Computed values

B4 Cr1 (space group Pnnm) was studied in revTPSS, where its density equals 4.38 g/cm^3 and its D(E_F) equals 0.07 per eV per atom. In experiments on it, the density is 4.25 g/cm³ (theoretical density). Al1 Ga1 Li2 O4 (space group R-3m) was studied in r2SCAN, where its density equals 4.32 g/cm^3, its formation energy ΔE_cp relative to the most competing phases equals 29 meV atom⁻¹ and its energy of cohesion equals 5.18 eV atom⁻¹. Be16 Se19 Zn4 (space group I-4) was studied in r2SCAN+rVV10, where its density equals 4.61 g/cm^3, its formation energy ΔE_cp relative to the most competing phases equals 37 meV atom⁻¹ and its energy of cohesion equals 3.95 eV atom⁻¹. Within r2SCAN, BaSr2SiO5 (space group I4/mcm) is found to have a density of 5.22 g/cm^3, a formation energy ΔE_cp relative to the most competing phases of 5 meV atom⁻¹ and an energy of cohesion of 5.94 eV atom⁻¹. Within r2SCAN, BaSc8Sn2Te8 (space group P2/m) is found to have a density of 5.23 g/cm^3, a formation energy ΔE_cp relative to the most competing phases of 44 meV atom⁻¹, an energy of cohesion of 4.41 eV atom⁻¹ and a D(E_F) of 0.28 per eV per atom. As1 C4 Hf1 Ta2 Ti2 (space group P63/mmc) was studied in PBEsol, where its density equals 10.57 g/cm^3, its formation energy ΔE_cp relative to the most competing phases equals -16 meV atom⁻¹ and its D(E_F) equals 0.38 per eV per atom. Within r2SCAN, Ga1 Rh1 Ti6 (space group F4132) is found to have a density of 6.01 g/cm^3, a formation energy ΔE_cp relative to the most competing phases of 5 meV atom⁻¹, an energy of cohesion of 4.97 eV atom⁻¹ and a D(E_F) of 0.93 per eV per atom. Within r2SCAN, Nb5 Pb2 W1 (space group P4mm) is found to have a density of 10.61 g/cm^3, an energy of cohesion of 5.59 eV atom⁻¹ and a D(E_F) of 1.016 per eV per atom. Al1 As1 Be3 Te3 (space group P3m1) was studied in r2SCAN+rVV10, where its density equals 4.69 g/cm^3, its formation energy ΔE_cp relative to the most competing phases equals 21 meV atom⁻¹ and its energy of cohesion equals 3.72 eV atom⁻¹. Within r2SCAN, Ca3 O12 Sc2 Si3 (space group Ia-3d) is found to have a density of 3.52 g/cm^3, a formation energy ΔE_cp relative to the most competing phases of -41 meV atom⁻¹ and an energy of cohesion of 6.58 eV atom⁻¹. Cl48 Gd1 Na1 Pb6 Th8 (space group P-3) was studied in r2SCAN+rVV10, where its density equals 4.21 g/cm^3, its formation energy ΔE_cp relative to the most competing phases equals 77 meV atom⁻¹ and its energy of cohesion equals 4.34 eV atom⁻¹. Ag3Ga4O8 (space group R-3m) was studied in r2SCAN, where its density equals 6.48 g/cm^3, its formation energy ΔE_cp relative to the most competing phases equals 85 meV atom⁻¹, its energy of cohesion equals 4.25 eV atom⁻¹ and its D(E_F) equals 0.32 per eV per atom.